DFT results

Q: What does r²SCAN give for Ag2SrO2 [P-3m1] (on the lattice of Na2SrO2)?
A: The bulk modulus is 123 GPa.

Task: estimate the PET-OMat-S (machine-learned potential) result for LiErNiSn [F-43m].
Answer: bulk modulus 84 GPa

Q: What does PET-OMat-S (machine-learned potential) give for SrLi2Au2Al2 [R-3m] (on the lattice of SrMg2Au2Al2)?
A: The bulk modulus is 23 GPa.

Task: estimate the SevenNet-0 (machine-learned potential) result for MgZnZr2P4O16 [C2/m].
Answer: bulk modulus 58 GPa

Task: estimate the r²SCAN result for TlHF2 [P63/mmc].
Answer: bulk modulus 25 GPa

Task: estimate the PBEsol result for CeRuSbO [P4/nmm] (same cell size and shape as CeRuAsO).
Answer: bulk modulus 167 GPa

Q: What does PBEsol give for Ba2CaSe3 [P-3m1] (on the lattice of Ba2CaS3)?
A: The bulk modulus is 68 GPa.

Q: What does PET-OMAD-S+D3(BJ) (machine-learned potential) give for Ba5Se4Te [I4/m]?
A: The bulk modulus is 41 GPa.

Task: estimate the PET-OMat-S (machine-learned potential) result for Fe2Co7 intermetallic [P-62m].
Answer: bulk modulus 130 GPa

Q: What does PBEsol give for barium aluminum zirconium oxide (BaAl2Zr2O8) [P-3]?
A: The bulk modulus is 72 GPa.

Task: estimate the PBEsol result for MnFe2Si3 [Cmmm] (on the lattice of MnFe2Ge3).
Answer: bulk modulus 125 GPa

Q: What does MACE-MPA-0 (machine-learned potential) give for ZnMnPd6 intermetallic [P4/mmm]?
A: The bulk modulus is 138 GPa.